First-principles data

When Cu4S3O (I-42m) (at 5 GPa) is calculated with PBEsol, the density of states within about 0.2 eV of the Fermi energy is 0.410 states/eV per atom.